Computed values

Crystal	Symmetry	System	Theory	Remark	Substitution energy E_sub [eV]
Al8C3N4	R-3m, no. 166	Li_{Al} (next to 1 C and 3 N), 1 in 24	optPBE-vdW	doubtful: it includes the strain energy of another functional's geometry	2.7
SmTlS2	R-3m	La substituting for Sm, 1 in 7	r²SCAN	doubtful: it includes the strain energy of another functional's geometry	-2.2
Pb3O4	Pbam, no. 55	Lu_{Pb} (site 2 of 2), 1 in 12	r2SCAN+rVV10	-	-4.5
Pd4CaGe2	P4_2/mnm, no. 136	Au_{Pd}, 1 in 16	r²SCAN	-	0.6
Cu2UAs2	P-3m1, no. 164	Au_{Cu}, 1 in 12	PBEsol+D3(BJ)	doubtful: it includes the strain energy of another functional's geometry	0.3
Hf2PdSi2	Immm	As substituting for Si, 1 in 16	HSE06	-	0.0
Cu4Ni4Sr3	I-42m, no. 121	Ca_{Sr}, 1 in 9	SG4	doubtful: it includes the strain energy of another functional's geometry	-0.1
ZnNi6Ta	P-6m2, no. 187	Au_{Zn}, 1 in 6	PBEsol	-	0.9